{"compound": "Li₄Ge₂S₅O", "space_group": "Cm", "method": "rev-vdW-DF2", "calculated band gap [eV]": 0.60}
{"compound": "SrAuSn₃", "space_group": "I4mm", "method": "optB88-vdW", "electronic density of states near the Fermi level (within about 0.2 eV) [states/eV per atom]": 0.314}